RbLiWO4 in P63, on the lattice of RbLiCrO4 by AM05 => computed smallest direct gap 5.082 eV
Pb3CdSnTe5 in R3m, rhombohedral, R3m ordered phase, 7% dissimilar pairs by PBEsol => formation energy -0.33 eV per atom
ordered MnS0.5Se0.5 in I4_1/amd, tetragonal, cell parameters taken from Mg2SSe by r2SCAN => density of states within about 0.2 eV of the Fermi level 0.117 states/eV per atom, spin polarisation near the Fermi level 40.28 %, largest spin moment on one atom 4.502 μB
Hg3GeO4 in P1, triclinic, (100) plane strained biaxially by +1.5% by r2SCAN+D3(BJ) => lattice constant a 5.089 Å, lattice constant b 5.604 Å, lattice constant c 5.802 Å, density 8.707 g/cm³, mean distance to the nearest neighbour 1.896 Å, shortest distance from Ge to its first shell of neighbours 1.740 Å